DFT results

DFT-PBE run on ordered W0.5Mo0.5O3 in #99 finished: calculated maximum gap around the Fermi energy = 0.203 eV, calculated occupied-unoccupied gap = 0.203 eV
DFT (r2SCAN) run on 3C-GaP, neutral Ga vacancy defect (VGa), 32-atom cell (remark: doubtful: the moment doesn't fit the electron count, so bands are partly filled on this k-mesh) finished: calculated maximum gap around the Fermi energy = 1.428 eV, calculated occupied-unoccupied gap = 0.000 eV [expt.: undoped GaP (zincblende, F-43m): band gap = 2.3 eV (300 K)]
PBEsol+D3(BJ) run on MgCd4ZnSe6 in #6 finished: calculated maximum gap around the Fermi energy = 1.066 eV, calculated occupied-unoccupied gap = 1.066 eV
r2SCANh run on GaAlPAs in Pmm2, neutral As vacancy, 32-atom cell (remark: doubtful: the moment doesn't fit the electron count, so bands are partly filled on this k-mesh) finished: calculated maximum gap around the Fermi energy = 0.333 eV, calculated occupied-unoccupied gap = 0.000 eV, net spin magnetic moment per cell = 0.749 μB, largest on-site spin moment = 0.063 μB